Calculated properties

formula & space group & system & functional & remark & result \\
\hline
Zr$_2$Br$_3$Cl$_3$ & P$\bar{6}$2m & - & rVV10 & - & D(E) averaged from about 0.4 eV below to about 0.4 eV above E$_F$ 0.676 states/eV per atom \\
MoPd$_2$ & Cmcm & (1 1 0) surface, 8.3 Å thin film & DFT-HSE06 & - & work function φ 4.1 eV \\
CaY2Rh9 & C2/m & neutral Rh vacancy (site 1 of 3), 36-atom cell & DFT-PBEsol & - & D(E) averaged from about 0.4 eV below to about 0.4 eV above E$_F$ 1.028 states/eV per atom \\
Mg$_4$IrPtSn$_2$ & P$\bar{6}$m2 & nickel atom occupying an iridium lattice site, 1/4 substitution & DFT-PBEsol & doubtful & energy of substitution 0.8 eV \\
BaSrAgBi & F$\bar{4}$3m & (1 1 0) surface, 8.6 Å thin film & DFT-HSE06 & - & average nearest-neighbor distance 3.495 Å; vertical distance between the film's topmost and bottommost nuclei 5.989 Å; minimum distance between any two atoms 3.438 Å \\
SnB$_2$TiO$_6$ & R$\bar{3}$ & - & DFT-r2SCAN & - & lattice constant a 4.898 Å; unit-cell edge length c 16.07 Å \\
MnIr$_2$Al$_3$ & P4/mmm & (1 0 1) surface, 11.2 Å thin film & SevenNet-l3i5 (machine-learned potential) & - & surface energy γ 1.9 J/m² \\
beta-MoGe2 & I4/mmm & - & r²SCAN-L & - & D(E) averaged from about 0.4 eV below to about 0.4 eV above E$_F$ 0.231 states/eV per atom \\
Cs$_2$SnHgBr$_6$ & R$\bar{3}$ & - & r²SCAN+rVV10 & - & harmonic average of the effective mass of holes over crystal directions 0.452 m_e \\
La$_2$ScPt$_4$Ga$_3$ & P$\bar{4}$m2 & neutral platinum-site vacancy (site 2 of 3), pure-element reservoirs, 30-atom supercell & DFT-PBEsol & - & defect formation enthalpy ΔH$_f$ 2.0 eV \\
BaNi$_2$P$_4$ & I4/mmm & - & DFT-HSE06 & - & calculated bandgap energy 0.0 eV \\
ZrTa$_5$Al$_2$C$_4$ & P$\bar{3}$m1 & tungsten atom occupying a tantalum lattice site (site 3 of 3), 1/20 substitution & MACE-MPA-0 (machine-learned potential) & - & energy of substitution 1.6 eV \\
RuCo$_2$CuAl$_4$ & C2/m & - & r²SCAN+rVV10 & - & D(E) averaged from about 0.4 eV below to about 0.4 eV above E$_F$ 0.348 states/eV per atom \\
pyrite-type lithium superoxide & - & (0 0 1) surface, 7.2 Å thin film & r²SCAN+D4 & doubtful: the cells may be in different spin or electronic states, so their differences needn't come from the stated change & surface energy γ 0.1 J/m² \\
Co$_2$Ag & P$\bar{3}$m1 & (10$\bar{1}$1) surface, 6.7 Å thin film & DFT-r2SCAN & - & average nearest-neighbor distance 2.464 Å; vertical distance between the film's topmost and bottommost nuclei 5.270 Å; minimum distance between any two atoms 2.352 Å \\
MgZrTiO$_5$ & Cm & neutral zirconium-site vacancy (site 2 of 2), cell size N$_{atoms}$ = 48 & DD-r²SCANH & doubtful & calculated width of the largest electronic gap close to E$_F$ 3.526 eV \\
Ba2Mn2As2O & C2/m & Cl substituting for O, 1 in 4 & DFT-HSE06 & doubtful & net spin magnetisation per cell 0.000 μB; largest single-site spin moment (m$_{max}$) 4.306 μB \\
BeZn5S3Se3 & Cm & neutral S vacancy (site 2 of 3), 36-atom cell, from the pure elements & PET-OMat-S (machine-learned potential) & - & defect formation enthalpy ΔH$_f$ 3.5 eV \\
Fe$_9$Al$_2$Ga & P$\bar{3}$m1 & - & DFT-PBEsol & - & bulk modulus 183 GPa \\
Zr$_3$Pd$_5$ & P4/mmm & - & DFT-PBEsol & - & minimum optical phonon frequency ω$_{min}$ at the Γ point (imaginary modes negative) 58.70 1/cm \\
B19 WIr & Pmma & (110) surface, 5.9 Å film & DFT-r2SCAN & - & surface energy γ 3.5 J/m² \\
Mg$_4$AlSn & P4/mmm & zinc atom occupying an aluminum lattice site, 1/4 substitution & LAK & - & energy of substitution -0.1 eV \\
Al$_3$GaBP$_5$ & Cm & - & r²SCAN+D3(BJ) & doubtful: it includes the strain energy of another functional's geometry & E$_f$ -0.5 eV per atom \\
PtPd$_6$Ag$_2$ & C2/m & - & DFT-r2SCAN & - & minimum distance between any two atoms 2.755 Å \\
Pd$_3$In$_2$As & Cmc2$_1$ & (1 0 0) surface, 11.6 Å thin film & DFT-HSE06 & doubtful: the cells may differ in a second way, such as a distortion that only some of them made, so their differences needn't come from the stated change & work function φ 4.2 eV \\
La$_2$Ir$_6$Zn & P$\bar{3}$m1 & - & DFT (LDA) & - & calculated bandgap energy 0.0 eV \\
Ti$_3$InAl$_2$ & P4/mmm & (1 0 1) surface, 8.4 Å thin film & rev-vdW-DF2 & doubtful: it includes the strain energy of another functional's geometry & surface energy γ 1.9 J/m² \\
Ir4Pt5 & I4/mmm & - & DFT-HSE06 & - & calculated bandgap energy 0.0 eV \\
RuCo2Rh3Al6 & Pmm2 & - & TM & doubtful: it includes the strain energy of another functional's geometry & E$_f$ -0.9 eV per atom \\
Ba2Ag6In & P-3m1 & (10-10) surface, 10.9 Å film & mBEEF & - & work function φ 2.4 eV \\
CuSbSF$_2$ & Cmcm & - & PET-MAD-S 1.6 (machine-learned potential) & - & bulk modulus 41 GPa \\
MgZr$_6$N & P$\bar{1}$ & neutral magnesium antisite on the zirconium site (12-fold site), pure-element reservoirs, 24-atom supercell & DFT-PBEsol & - & defect formation enthalpy ΔH$_f$ 0.7 eV \\